B7As3Sb4 (R3, rhombohedral) (-3.6% biaxial strain in the (0001) plane, other dimensions held) was studied in hybrid DFT (HSE06), where its average distance from each atom to its closest neighbor equals 2.077 Å, its minimum first-shell coordination distance d_min of Sb equals 2.165 Å and its maximum first-shell bond length around antimony equals 2.234 Å.

GaAl2B2P5 (R3m, rhombohedral) (on the lattice of GaAl2B2As5) was studied in DFT (r2SCAN), where its average distance from each atom to its closest neighbor equals 2.214 Å and its mean first-shell distance at the P site equals 2.312 Å.

Ru2Sb3 (R-3c, rhombohedral) (on the lattice of Fe2Sb3) was studied in DFT-PBEsol, where its average distance from each atom to its closest neighbor equals 2.476 Å and its mean bond length between the Ru site and its 7 nearest neighbours equals 2.546 Å.

Within r2SCAN+rVV10, TlH2N (P21/m, monoclinic) (+1.5% biaxial strain in the (001) plane, other dimensions held) is found to have an average distance from each atom to its closest neighbor of 1.379 Å, a minimum first-shell coordination distance d_min of N of 1.025 Å and a maximum first-shell bond length around nitrogen of 1.025 Å.

Cu2MgSnS3Se (Cc, monoclinic) (on the lattice of Cu2CdSnS3Se) was studied in DFT (r2SCAN), where its average distance from each atom to its closest neighbor equals 2.357 Å and its mean bond length between the Mg site and its 4 nearest neighbours equals 2.514 Å.

Ba2Ag4In3Ga (P-4m2) (+1% uniaxial strain along [110], other dimensions held) was studied in DFT (r2SCAN), where its average distance from each atom to its closest neighbor equals 2.973 Å, its minimum first-shell coordination distance d_min of Ba equals 3.663 Å and its maximum first-shell bond length around barium equals 3.768 Å.

CaRuCoO6 (P-31m, trigonal) (on the lattice of SrRuCoO6) was studied in DFT-PBEsol, where its average distance from each atom to its closest neighbor equals 1.942 Å and its mean bond length between the Ca site and its 6 nearest neighbours equals 2.487 Å.

fct CoPt (spins 120° spiral) was studied in DFT-PBEsol, where its average distance from each atom to its closest neighbor equals 2.622 Å.